rhombohedral ordered Ga0.5Al0.5As0.5Sb0.5 in R3m, No. 160, at 2 GPa | PET-MAD-S 1.6 (machine-learned potential) | lowest Γ-point phonon frequency excluding acoustic modes (imaginary reported as negative) 57.30 cm^-1
monoclinic titanium palladium nickel silicide Ti2PdNiSi4 in Pm, No. 6 | DFT-PBEsol (remark: doubtful) | density of states within about 0.2 eV of the Fermi energy 0.333 states/eV per atom